{"compound": "Sn4S5", "space_group": "I4/m", "method": "HSE06+D3", "volumetric mass density [g/cm³]": 5.06, "decomposition energy (negative if stable) [meV/atom]": 132}
{"compound": "σ-Ta2Al", "space_group": "No. 136", "method": "r²SCAN", "volumetric mass density [g/cm³]": 12.69, "decomposition energy (negative if stable) [meV/atom]": -40, "cohesive energy [eV atom⁻¹]": 6.80, "electronic density of states at the Fermi level N(E_F) [per eV per atom]": 0.52, "experiment": "density 12.774 g/cm³ (X-ray)"}
{"compound": "SrMnSi2", "space_group": "No. 63", "method": "r²SCAN", "volumetric mass density [g/cm³]": 4.05, "decomposition energy (negative if stable) [meV/atom]": 31, "cohesive energy [eV atom⁻¹]": 4.01, "electronic density of states at the Fermi level N(E_F) [per eV per atom]": 0.37}
{"compound": "Fe7Os", "space_group": "No. 229", "method": "r²SCAN", "volumetric mass density [g/cm³]": 9.88, "decomposition energy (negative if stable) [meV/atom]": 43, "cohesive energy [eV atom⁻¹]": 5.05, "electronic density of states at the Fermi level N(E_F) [per eV per atom]": 0.92}
{"compound": "In3AsSe6", "space_group": "No. 2", "method": "r²SCAN", "volumetric mass density [g/cm³]": 5.23, "decomposition energy (negative if stable) [meV/atom]": 39, "cohesive energy [eV atom⁻¹]": 3.04}
{"compound": "MgZnSnO4", "space_group": "No. 74", "method": "r²SCAN+rVV10", "volumetric mass density [g/cm³]": 5.69, "decomposition energy (negative if stable) [meV/atom]": -11, "cohesive energy [eV atom⁻¹]": 4.81}
{"compound": "Cu2MgO4", "space_group": "No. 141", "method": "r²SCAN+U", "volumetric mass density [g/cm³]": 4.57, "decomposition energy (negative if stable) [meV/atom]": 102}
{"compound": "Pd2BiTe", "space_group": "P-6m2", "method": "r²SCAN", "volumetric mass density [g/cm³]": 10.28, "decomposition energy (negative if stable) [meV/atom]": -1, "cohesive energy [eV atom⁻¹]": 3.54, "electronic density of states at the Fermi level N(E_F) [per eV per atom]": 0.47}
{"compound": "Cu2CdSnTe2Se2", "space_group": "No. 5", "method": "r²SCAN+rVV10", "volumetric mass density [g/cm³]": 5.96, "decomposition energy (negative if stable) [meV/atom]": 24, "cohesive energy [eV atom⁻¹]": 3.26}
{"compound": "Mg4In2N", "space_group": "No. 141", "method": "r²SCAN", "volumetric mass density [g/cm³]": 4.45, "decomposition energy (negative if stable) [meV/atom]": 14, "cohesive energy [eV atom⁻¹]": 2.75, "electronic density of states at the Fermi level N(E_F) [per eV per atom]": 0.13}
{"compound": "KMgSb", "space_group": "P4/nmm", "method": "r²SCAN+rVV10", "volumetric mass density [g/cm³]": 3.27, "decomposition energy (negative if stable) [meV/atom]": -128, "cohesive energy [eV atom⁻¹]": 2.59}
{"compound": "WPt", "space_group": "No. 123", "method": "r²SCAN", "volumetric mass density [g/cm³]": 20.58, "decomposition energy (negative if stable) [meV/atom]": 98, "cohesive energy [eV atom⁻¹]": 6.99, "electronic density of states at the Fermi level N(E_F) [per eV per atom]": 0.70}
{"compound": "HgInAlO4", "space_group": "No. 74", "method": "r²SCAN", "volumetric mass density [g/cm³]": 7.83, "decomposition energy (negative if stable) [meV/atom]": 78, "cohesive energy [eV atom⁻¹]": 4.43}
{"compound": "Ba2PbO4", "space_group": "No. 55", "method": "r²SCAN", "volumetric mass density [g/cm³]": 7.23, "decomposition energy (negative if stable) [meV/atom]": 65, "cohesive energy [eV atom⁻¹]": 4.74, "experiment": "Ba2PbO4 (tetragonal, I4/mmm): density 7.34 g/cm³"}
{"compound": "InAl7N8", "space_group": "No. 8", "method": "r²SCAN", "volumetric mass density [g/cm³]": 3.92, "decomposition energy (negative if stable) [meV/atom]": 46, "cohesive energy [eV atom⁻¹]": 5.51}
{"compound": "Ba16CeHf7O32", "space_group": "No. 123", "method": "PBE0", "volumetric mass density [g/cm³]": 7.18, "decomposition energy (negative if stable) [meV/atom]": 8}